First-principles data

[HSEsol] Al3As2Sb in I-4m2: calculated band gap = 1.68 eV
[WC] ScCo2B2 in Fddd: density of states within about 0.2 eV of the Fermi level = 0.567 states/eV per atom